Task: estimate the harmonic transition-state theory on optB88-vdW//rev-vdW-DF2 result for the reaction SiH3I* → SiH3* + I* on Si-terminated C54-TiSi2(111) (remark: the same calculation in rev-vdW-DF2 missed its lab check on barriers; it probably has a faster way to split).
Answer: log10 of the backward rate constant in s⁻¹ (300 °C, per site at unit coverages) 5.0 and log10 of the reaction probability per collision from the gas (300 °C) -2.4

Task: estimate the harmonic transition-state theory on r²SCAN+rVV10//rev-vdW-DF2 result for the reaction CN* → C* + N* on Si-terminated hexagonal MoSi2(10-11) (remark: the same calculation in rev-vdW-DF2 missed its lab check on barriers; a much lower path may exist).
Answer: log10 of the backward rate constant in s⁻¹ (300 °C, per site at unit coverages) -4.6

Task: estimate the harmonic transition-state theory on RPBE//rev-vdW-DF2 result for Al(CH₃)₂_ads + MoCl₅_ads → Al(CH₃)₂Cl_ads + MoCl₄_ads over Mo(111) (remark: no saddle was found on the path; further bonds break past the saddle).
Answer: log10 of the backward rate constant in s⁻¹ (300 °C, per site at unit coverages) 4.8

Task: estimate the harmonic transition-state theory on r²SCAN+rVV10//rev-vdW-DF2 result for the loss of one H atom from adsorbed CHOH to the Ru(10-11) surface, leaving COH* and H* (remark: the same calculation in rev-vdW-DF2 missed its lab check on barriers).
Answer: log10 of the backward rate constant in s⁻¹ (300 °C, per site at unit coverages) 0.9

Q: What does harmonic transition-state theory on optB88-vdW//rev-vdW-DF2 give for N(CH₃)₃ loss from AlH₂(N(CH₃)₃)* to give AlH₂* + N(CH₃)₃* on rhodium (111) (remark: the same calculation in rev-vdW-DF2 missed its lab check on barriers; a bond is so stretched that an adsorbate may be little more than its pieces)?
A: The log10 of the backward rate constant in s⁻¹ (300 °C, per site at unit coverages) is 6.9.

Q: What does harmonic transition-state theory on rev-vdW-DF2 give for the reaction Al(CH3)2Cl* → Al(CH3)2* + Cl* on Al-terminated θ-CuAl2(001) precovered with 21.9 Cu per nm² (1.46 nm² cell) (remark: this method missed its lab check on clean surfaces' barriers; the surface itself rearranges; the layer rearranges into a lower form than its reference; an adsorbed state may be short-lived; the layer has a lower arrangement that the search missed; the barrier may be too high, as the path starts above the reactants' lowest state; counts from the reactant's rearranged layer; the top may be too high, as its layer is in a higher form than the reactant's; the layer is metastable)?
A: The log10 of the backward rate constant in s⁻¹ (300 °C, per site at unit coverages) is 4.6.

Q: What does harmonic transition-state theory on optB88-vdW//rev-vdW-DF2 give for the reaction NH3* → NH2* + H* on Al-terminated Al3Ta(110) (remark: the same calculation in rev-vdW-DF2 missed its lab check on barriers; a lower minimum than the products' lies just after the saddle)?
A: The log10 of the backward rate constant in s⁻¹ (300 °C, per site at unit coverages) is 0.6.

Task: estimate the harmonic transition-state theory on rev-vdW-DF2 result for *TaBr₃ → *TaBr₂ + *Br on TaSi₂(10-12) (Si-terminated) (remark: this method missed its lab check on barriers).
Answer: log10 of the backward rate constant in s⁻¹ (300 °C, per site at unit coverages) 9.3